Computed values

PBE+D3(BJ) gives a sheet of Sn7ZnO8 (Cm) (2 layers) an energy of cleavage of 0.52 J/m^2.
rev-vdW-DF2 predicts that a 2D form of ordered InTe0.5Se0.5 (R3m, No. 160) (layer count 3) has an energy of cleavage of 0.26 J/m^2.
PBE+D3(BJ) gives a 2D form of 1T-TiSe2 (layer count 2) an energy of cleavage of 0.59 J/m^2.
PBE+D3(BJ) predicts that a sheet of InGaS2 (R3m) (1 layer) has an energy of cleavage of 0.29 J/m^2.
r2SCAN+rVV10 predicts that a 2D form of Bi2Te3 (R-3m, No. 166) (layer number N = 1) has an energy of cleavage of 0.29 J/m^2.
PET-OMAD-S+D3(BJ) (machine-learned potential) gives a 2D form of WO2 (R3m, No. 160) (layer count 2) an energy of cleavage of 0.65 J/m^2.
r2SCAN+D4 predicts that a 2D form of AlSe (C2/m, No. 12) (layer count 2) has an energy of cleavage of 0.19 J/m^2.
PET-MAD-S 1.6+D3(BJ) (machine-learned potential) predicts that a 2D form of berndtite (SnS2) (P-3m1, No. 164) (layer number N = 1) has an energy of cleavage of 0.29 J/m^2.
PET-OMAD-S+D3(BJ) (machine-learned potential) gives a 2D form of BiSbTe3 (C2/m, No. 12) (layer number N = 1) an energy of cleavage of 0.75 J/m^2.
PBE+D3(BJ) gives a 2D form of ordered W0.5Mo0.5Te2 (Cm, No. 8) (layer number N = 1) an energy of cleavage of 0.59 J/m^2.
LDA predicts that a sheet of WVS4 (Pmmn) (2 layers) (remark: doubtful: it includes the strain energy of another functional's geometry) has an energy of cleavage of 0.27 J/m^2.
PBE+D3(BJ) predicts that a 2D form of NbWS4 (Cm, No. 8) (layer number N = 1) has an energy of cleavage of 0.61 J/m^2.
LDA predicts that a 2D form of ordered GeS0.5Se0.5 (P21/m, No. 11) (layer count 3) has an energy of cleavage of 0.51 J/m^2.
PET-OMat-S+D3(BJ) (machine-learned potential) gives a 2D form of WSSe (Cm, No. 8) (layer count 2) an energy of cleavage of 0.56 J/m^2.
PET-OMat-S+D3(BJ) (machine-learned potential) predicts that a sheet of PtS2 (P-3m1) (4 layers) has an energy of cleavage of 0.64 J/m^2.
LDA predicts that a 2D form of Sb2SSeTe (R3m, No. 160) (layer count 2) has an energy of cleavage of 0.47 J/m^2.
PBE+D3(BJ) predicts that a sheet of InTe (R3m) (3 layers) has an energy of cleavage of 0.33 J/m^2.
rev-vdW-DF2 gives a 2D form of tungstenite (WS2) (P63/mmc, No. 194) (layer number N = 1) an energy of cleavage of 0.37 J/m^2.
LDA gives a 2D form of Sb2Te3 (R-3m, No. 166) (layer number N = 1) an energy of cleavage of 0.33 J/m^2.
PET-MAD-S 1.6+D3(BJ) (machine-learned potential) predicts that a 2D form of In3Ga3Se4Te2 (Cm, No. 8) (layer count 2) has an energy of cleavage of 0.29 J/m^2.
PBE+D3(BJ) gives a 2D form of Ge3Si3P4As2 (Cm, No. 8) (layer number N = 1) an energy of cleavage of 0.42 J/m^2.
PBE+D3(BJ) predicts that a 2D form of Hf2ZrSe3Te3 (Cm, No. 8) (layer count 2) has an energy of cleavage of 0.46 J/m^2.
LDA gives a 2D form of α-SnO (P4/nmm, No. 129) (layer count 3) an energy of cleavage of 0.58 J/m^2.
rev-vdW-DF2 gives a 2D form of GeC (Imm2, No. 44) (layer count 2) (remark: doubtful) an energy of cleavage of 0.21 J/m^2.